DFT results

compound & symmetry & case & functional & remark & result \\
\hline
LaYP$_{2}$ & R$\bar{3}$m & - & DFT (r2SCAN) & - & a 4.154 angstrom; c lattice constant 20.34 angstrom; volumetric mass density 4.749 g/cc; average nearest-neighbor distance 2.911 angstrom \\
Cu$_{2}$CdPbS$_{3}$Te & Cm & - & DFT-PBEsol & - & bulk modulus K 62 GPa \\
cobalt trichloride (CoCl$_{3}$) & R$\bar{3}$ & - & hybrid DFT (HSE06) & - & theoretical energy gap 3.16 eV \\
SrTiN$_{2}$O$_{8}$ & C2/c & biaxial ε$_{∥}$ = -3.6%, (100) plane & DFT (r2SCAN) & doubtful & hole effective mass (harmonic mean over directions) 1.541 mₑ \\
HgInSb & C2/m & on the lattice of HgBiSb & hybrid DFT (HSE06) & - & DOS within ~0.2 eV of E$_{F}$ 0.431 states/eV per atom \\
Ca$_{2}$Zr$_{3}$O$_{8}$ & C2/m & - & SevenNet-l3i5 (machine-learned potential) & - & softest optical mode frequency at q = 0 (negative if unstable) 99.48 1/cm \\
Cd3HgSeS3 & P1 & - & MACE-MPA-0 (machine-learned potential) & - & formation enthalpy -0.52 eV/atom \\
CsMoSO6 & P312 & - & PBEsol+DMFT & - & largest paramagnetic-state d-shell local moment at long times 0.855 μ_B; instantaneous d-shell moment (maximum over sites) 1.653 μ_B \\